oxygen vacancy (V_O) close to the interface between amorphous Al2O3 and amorphous In3GaZn2O8, a-Al2O3 side of interface 1, d = 0.4 Å; hybrid DFT (HSE06) (remark: one site in one model; one charge is only metastable; this method missed its lab check); thermodynamic transition level ε(+1/0) relative to the valence band maximum of amorphous In3GaZn2O8 2.82 eV
O_i near the a-HfO2/a-In3GaZn2O8 interface, 5.8 Å into the amorphous In3GaZn2O8 from interface 2, bonded to 1 O at charge +2, bonded to 1 Ga + 2 In + 1 Zn at charge -2; HISS (remark: one site in one model; a metastable level in HSE06; the defect moves or rebonds away from this site; not converged with the cell's size; the same calculation in HSE06 missed its lab check); thermodynamic transition level ε(+1/0) relative to the valence band maximum of amorphous In3GaZn2O8 1.14 eV; thermodynamic transition level ε(-1/-2) relative to the valence band maximum of amorphous In3GaZn2O8 1.73 eV